At the DFT (PBEsol) level, a two-dimensional (2D) nanosheet of PtZrS₂Se₂ (strained +0.8% along both in-plane axes) (remark: doubtful) shows an IP of 5.9 eV.
At the DFT (PBEsol) level, ZnInGaTe4 (C2) (remark: doubtful: it relaxed to a cell whose proportions differ from the given one's by over 8%) shows a hole conductivity effective mass (directional harmonic mean) of 0.179 m_0, a polycrystalline shear modulus in the Voigt-Reuss-Hill approximation of 18.72 GPa, an E_VRH of 47.15 GPa, a c11 of 50.67 GPa and a c12 of 29.41 GPa.
According to rev-vdW-DF2, α-PbO (P4/nmm) has a c11 of 65.01 GPa, a c12 of 64.90 GPa, a c13 of 15.42 GPa, a c33 of 19.20 GPa and a c44 of 16.77 GPa.
According to DFT (r2SCAN), MoTaS₃Se (P3m1) (+2% isotropic strain within the (0001) plane) has a calculated bandgap energy of 0.0 eV.
According to HSE06@PBE, ordered Ge₀.₅Si₀.₅S₂ (I4̄) (-1% isotropic strain within the (001) plane) has a calculated bandgap energy of 3.4 eV.
At the MACE-MPA-0+D3(BJ) (machine-learned potential) level, SnTiS₂Se₂ (P3m1) (remark: without LO-TO splitting) shows an ω_max(Γ) of 328 cm-1.
According to PET-OMat-S (machine-learned potential), ordered Cd₀.₆₂₅Zn₀.₃₇₅S₀.₈₇₅Se₀.₁₂₅ (P3m1) has a polycrystalline shear modulus in the Voigt-Reuss-Hill approximation of 20.61 GPa, an E_VRH of 54.99 GPa, a c11 of 79.89 GPa, a c12 of 42.03 GPa, a c13 of 37.44 GPa and a c33 of 105.5 GPa.
At the GFN1-xTB (tight binding) level, GeSi5N8 (Pm) (-1.5% uniaxial strain along [010]) (remark: without LO-TO splitting) shows an ω_max(Γ) of 864 cm-1.
According to DFT (PBE), AlLuN₂ (P4/mmm) has an atomic volume of 12 Å³ per atom.
At the EAM (force field) level, AlCu₂Pt (R3m) shows an atomic volume of 13 Å³ per atom.
At the revPBE level, NbZrBa₂O₆ (P4/mmm) (-1.5% uniaxial strain parallel to [001]) shows an atomic volume of 15 Å³ per atom.
According to DFT (r2SCAN), a two-dimensional (2D) nanosheet of In₃BiSe₃Te₃ (remark: doubtful) has a hole conductivity effective mass (directional harmonic mean) of 0.393 m_0.